Calculated properties

aqueous conversion of [WO(C4H4O5)(OH)2] (distorted octahedral, singlet, ligand bound by 1 alcohol O and 2 carboxyl O, protonated at carboxyl O) to [WO(C4H4O5)(OH)2(H2O)] (octahedral, singlet, ligand bound by 1 alcohol O and 1 carboxyl O, protonated at carboxyl O), balanced by liquid water; ligand, in any protonation state: L-malate / ωB97M-V/SMD//B3LYP-D4 with no outer waters (remark: not checked against measurements) / standard Gibbs free energy change at 25 °C 6.4 kJ/mol
a-SiO2 slab with a trimethylsilyloxy surface density of 2.1/nm² and a surface OH density of 2.1/nm², etch step (*O)3Si(OSi(CH3)3) + HF(g) → (*O)3SiF + Si(CH3)3(OH)(g) (HF replacing OSi(CH3)3), initial d(Si-O) = 1.59, 1.61, 1.65, 1.65 Å at the reacting Si, 1.59 Å bond broken, cell area 1.45 nm² / rev-vdW-DF2//r2SCAN+rVV10 (remark: r2SCAN+rVV10 missed its lab check on barriers; one patch of a glass that a learned potential made; one site of one small amorphous model) / reaction barrier measured from the adsorbed initial state 1.03 eV / transition-state energy minus the sum of the isolated reactant energies 0.61 eV / E(TS) − E(adsorbed products) 1.00 eV
amorphous HfO2 surface with an OH density of 6.7 nm⁻², reaction O-[C3H9Si]* + MoO2Cl2 → O-MoOCl2(O[C3H9Si])* at a full inhibitor layer of (dimethylamino)trimethylsilane (bound by SiMe3(NMe2) + H* → SiC3H9* + C2H7N; 2.5 per nm²), A = 1.19 nm², P = 10 Pa / transition-state theory on HSE06-D3(BJ)//r2SCAN+rVV10 (remark: not checked against measurements; an unconfirmed saddle; one patch of a glass that a learned potential made; with estimated vibrations) / log10(k/s⁻¹) from the adsorbed state at 400 °C -0.6
Sn-doped monoclinic ZrO2 (P21/c) with 6.25% of cation sites doped and uncompensated O vacancies on 1.56% of O sites, cell and ions relaxed to zero stress, single Zr30Sn2O63 SQS cell / DFT (PBEsol) (remark: not checked against measurements) / shortest cell edge in the pseudocubic setting 5.116 Å / middle pseudocubic lattice parameter 5.216 Å / longest cell edge in the pseudocubic setting 5.299 Å
clean β-Ga2O3(010) slab, Hf atom (in Cl3Hf; bonded to 3 Cl, and to 2 O of the surface) of the adsorbed product of the step HfCl4 → HfCl3* + Cl*, adsorption density 0.73 nm⁻² / HSE06 ΔSCF on r2SCAN+rVV10 geometries (remark: its lab check passed, but had no case like this; the surface is metastable, as it has a lower form; its calibration, in a metal, may not carry over; the product may have lower forms; less sure for a transition metal in a compound) / hafnium 4f7/2 ionisation energy referred to the adsorbate-free surface's vacuum level after calibration against a single measured line 23.01 eV
reaction of Si(OH)2(OSiH3)(CH2CH2CH2NH2) with H2O in water to give Si(OH)3(CH2CH2CH2NH2) and SiH3(OH), in pure water, 1 M undissociated molecules, continuum solvation only / r2SCAN-D4/SMD//B3LYP-D4 (remark: checked against only a few measurements) / reaction free energy at 25 °C 8.3 kJ/mol
model ruthenium native oxide, disordered RuO2 on Ru(0001), OH density 3.8 per nm², reaction HfCl4 → HfCl3* + Cl* at a full inhibitor layer of bis(dimethylamino)dimethylsilane (bound by SiMe2(NMe2)2 + H* → SiC4H12N* + C2H7N; 1.9 per nm²), less one molecule per cell,, A = 1.57 nm², P = 10 Pa / transition-state theory on optB88-vdW//r2SCAN+rVV10 (remark: not checked against measurements; its electronic state is in doubt; one patch of a glass that a learned potential made; with estimated vibrations) / lg(r_net / s⁻¹) per site, competing pathways excluded, T = 150 °C 4.2 / lg(r_net / s⁻¹) per site, competing pathways excluded, T = 250 °C 4.1 / lg(r_net / s⁻¹) per site, competing pathways excluded, T = 350 °C 4.1
CH3N(CH2)CH3(ads) → CH3N(CH2)CH2(ads) + H(ads) on IrAl(110) with mixed Al/Ir termination / harmonic transition-state theory on rev-vdW-DF2 (remark: this method missed its lab check on barriers) / lg(k_fwd/s⁻¹) at 200 °C 8.1 / lg(k_fwd/s⁻¹) at 300 °C 8.8 / lg(k_fwd/s⁻¹) at 400 °C 9.4 / log10 of the reverse rate coefficient in s⁻¹ per surface site at 300 °C, for unit coverages of the reacting species 3.5
gas-phase reaction Si2Cl6 + HF → Si(SiCl3)FCl2 + HCl / transition-state theory on r2SCAN-D4//PBE0-D3(BJ) (remark: not checked against measurements; the barrier from the reactants' complex may be much higher) / log10 k_eff (s⁻¹) per molecule at 100 Pa co-reactant pressure and 200 °C -6.2 / log10 k_eff (s⁻¹) per molecule at 100 Pa co-reactant pressure and 300 °C -4.6 / log10 k_eff (s⁻¹) per molecule at 100 Pa co-reactant pressure and 400 °C -3.4
gaseous Ta(NH2)2⁺, triplet, cation of: diamidotantalum / ωB97X-D3(BJ) (remark: a ground state's spin is unsure) / charge on the Ta atom from Hirshfeld population analysis (HPA) 0.90 e / Hirshfeld charge on each NH2 ligand 0.05 e / unpaired spin population on tantalum from Hirshfeld analysis 1.95 / integrated Hirshfeld spin density on each amido ligand 0.03
clean Cu(110) surface, inhibitor layer of butanethiol (bound by BuSH → C4H9S* + ½ H2), lateral cell area: 1.08 nm² / rev-vdW-DF2//r2SCAN+rVV10 (remark: r2SCAN+rVV10 missed its lab check on layers' densities and losses) / maximum coverage before sites run out or added molecules gain over 1.4 eV less than the first 5.6 molecules per nm²
a free-standing (-101) film of 8 cation layers cut from monoclinic (P21/c) ZrO2, with 3 × (O replaced by NH) on each face per 35 Å² cell / one-shot HSE06 on r2SCAN+rVV10 orbitals and geometries (remark: not checked against measurements) / surface energy σ (mean of both faces, relative to the crystal and free NH3 and H2O at 0 K) 2.6 J m⁻² / E_form referenced to monoclinic P21/c bulk and free molecular NH3 and H2O at 0 K 725.1 meV per cation / formation energy per NH replacing one O of the pristine slab, using NH3 and producing H2O (negative if favorable) 0.927 eV
gas-phase dissociative ionization e⁻ + BCl3(SMe2) → BCl3⁺ + Me2S + 2 e⁻ / r2SCAN-D4//ωB97X-D3(BJ) (remark: not checked against measurements) / E_th (thermochemical, 0 K) 11.81 eV
added Ag atom in a-As2Se3, q = +1, mean over supercells / PBEsol on r2SCAN geometries (remark: the same calculation in r2SCAN missed its lab check; a learned potential made the glass; the guest binds to a flaw of the glass in some cells) / E_m for migration 10 Å away from the lowest-energy site 0.57 eV
amorphous In-Ga-Zn-O (In:Ga:Zn = 10:1:1), Zn atom (bonded to 4 O at 1.89 to 2.24 Å), pristine, quenched model 2 / r2SCAN meta-GGA (remark: such values missed their lab check; a learned potential made the glass) / ⁶⁷Zn NMR quadrupolar coupling parameter C_Q 30.4 MHz / EFG asymmetry parameter η 0.70
bare Ru(0001), reaction [C2H5O]* + MoCl5 → Cl* + [C2H5O]MoCl4 at a full inhibitor layer of ethanol (bound by EtOH → C2H5O* + ½ H2; 5.7 per nm²), 1.57 nm² cell, gas at 10 Pa / transition-state theory on optB88-vdW//r2SCAN+rVV10 (remark: not checked against measurements; a lower path may exist; from a constrained structure, not a true saddle; the adsorbed precursor is ionized, so this holds only at about one per cell; the products lie above the transition state; the top may be a constrained point on the way into the layer; with estimated vibrations) / Arrhenius activation energy referenced to the adsorbed state at 400 °C 0.98 eV / log10(k/s⁻¹) from the adsorbed state at 400 °C 4.9
TiB2 [P6/mmm], O trapped at a vacancy of Ti, O next to 2 B, including the vacancy's formation, O taken from O2 gas, removed Ti referred to the pure element / r2SCAN+rVV10 on rescaled r2SCAN geometries (remark: not checked against measurements) / E_sol (no ZPE) 5.65 eV / dissolution energy with r2SCAN zero-point correction 5.70 eV
Ga(CH3)3 on bare Rh(111), coverage 1.01 per nm², reacted: split into GaCH3 (on Rh) and 2 × CH3 (on Rh), 2 Ga-C bonds opened / rev-vdW-DF2 / shortest Ga_ads–Rh_surf bond distance 2.44 Å
2H-WS2 [No. 194], Ti_{i} / r2SCAN+rVV10 / minimum Ti–S interatomic distance in charge state 0 2.46 Å
isolated neutral Mg–W atom pair, collision: head-on, energy: CM frame, electronic state: lowest found / scalar-relativistic LDA (remark: not checked against measurements; lacks spin-orbit coupling, which matters here) / turning-point distance for a collision energy of 1 eV 2.056 Å / turning-point distance for a collision energy of 3 eV 1.891 Å / turning-point distance for a collision energy of 10 eV 1.588 Å / turning-point distance for a collision energy of 30 eV 1.297 Å / turning-point distance for a collision energy of 100 eV 1.013 Å
cubic Rh-Al compound RhAl [No. 221], free-standing 0.21 nm thick (110) film, 1 monolayer / r2SCAN meta-GGA (remark: not checked against measurements; magnetic here, unlike the bulk, perhaps spuriously) / per-atom excess energy E_exc vs. bulk (0 K) 1.713 eV per atom / excess energy normalized by the nominal surface area at 0 K 2.19 J m⁻²
gas-phase ion-pair formation e⁻ + La(iPrCp)3 → La(iPrCp)2⁺ (rearranged) + iPrCp⁻ + e⁻ / ωB97M-V//ωB97X-D3(BJ) (remark: not checked against measurements) / E_th (thermochemical, 0 K) 6.81 eV
reaction Mo((CH3)3CN)2Cl* → Mo((CH3)3CN)2* + Cl* on Mo(110) / RPBE//rev-vdW-DF2 (remark: this method puts whole depositions too far uphill; a ligand is bound by another atom than usual) / Δ_rE for separately adsorbed species -0.79 eV
the transition state of the gas-phase oxidative addition Ru(cymene) + NH3 → RuH(cymene)(NH2), singlet path; cymene: p-cymene / ωB97X-D3(BJ) / absolute value of the imaginary frequency 1200 1/cm / Hirshfeld partial charge summed over the first reactant's atoms 0.08 e
amorphous Si3N4 with 4.3 NH2 and 4.3 NH per nm², surface N atom (bonded to 3 Si, and to Hf of the adsorbate; 1.5 Å below the adsorbate-free surface's top heavy atom) beside intact adsorbed HfCl4, coverage 0.86 per nm² / r2SCAN on r2SCAN+rVV10 geometries (remark: one small patch, and a learned potential made the glass; the surface is metastable, as it has a lower form) / atoms-in-molecules (AIM) charge on N in the ground state -2.23 e / QTAIM charge of N in the presence of the core hole, including the hole's charge -1.72 e
Si(SiH3)3-F dissolved in H2O, starting species, no attack yet on the dash-marked bond / B3LYP-D4/C-PCM / distance between the central Si and the leaving F 1.655 Å
Al_Zn at the 180° domain wall parallel to (10-10) in hexagonal wurtzite ZnO, IDB*-type inversion domain wall (zigzag), defect in the +1 charge state, areal defect density 1/101 Å⁻², flat-wall migration / LDA on r2SCAN+rVV10 geometries (remark: not checked against measurements) / activation energy for motion of an equal area of pristine domain wall 1.590 eV
monoclinic indium gallium zinc oxide (InGaZnO4) [No. 10], Os_{Ga}, ordered cations, spin moment of 2 μB in the +3 charge state and 1 μB in the +2 charge state / DD-r2SCAN + one-dimensional multiphonon theory with HSE06 coupling (remark: the carrier changes its orbital on the way; from an extrapolated curve; other routes probably dominate; such values missed their lab check badly, and real capture can be far faster) / electron capture cross section by direct multiphonon emission at 300 K for the defect in charge state +3 5.8e-21 cm²
added Li atom in a-La2O3, charge state +1, E_F at midgap, averaged over the lowest-energy site of each cell / HSE06 on r2SCAN geometries (remark: not checked against measurements; a learned potential made the glass; the glass settled further in some cells) / solution energy with a gas-phase Li atom as reference -3.57 eV
fluorinated monoclinic ZrO2(-111), with 18.0 F per nm², reaction Zr* + 4 F* + 3 Zn(C2H5)2(g) → Zr vacancy + ZrF(C2H5)3(g) + 3 ZnF(C2H5)(g) at a top Zr atom (originally bonded to already come out onto the surface, 6.4 Å from its site, and has 6 F), in a rebuilt form of the surface, 1.33 nm² cell / ωB97M-V//r2SCAN+rVV10 (remark: r2SCAN+rVV10 missed its lab check on which materials etch; the surface has many rebuilt forms, and lower ones may exist; the surface is metastable, as it has a lower form) / overall ΔE per removed atom 6.27 eV
CH on Ni(111), simulation cell of 0.85 nm² in the surface plane / rev-vdW-DF2 (remark: not checked against measurements) / average formation energy per adsorbed species at 14.2 per square nanometre, relative to CH4 and H2 in the gas phase 1.46 eV / average formation energy per adsorbed species at 15.3 per square nanometre, relative to CH4 and H2 in the gas phase 1.54 eV / average formation energy per adsorbed species at 16.5 per square nanometre, relative to CH4 and H2 in the gas phase 1.64 eV / average formation energy per adsorbed species at 18.9 per square nanometre, relative to CH4 and H2 in the gas phase 1.80 eV
Mo(CO)2* → Mo(CO)* + CO* on the Mo/N-terminated β-Mo2N(001) surface / optB88-vdW//rev-vdW-DF2 (remark: this method puts whole depositions too far uphill; the surface itself rearranges) / Δ_rE for separately adsorbed species 0.82 eV